ZrZn in Pnma
functional: hybrid DFT (HSE06)
near-Fermi-level density of states (DOS, window half-width ≈ 0.2 eV): 0.407 states/eV per atom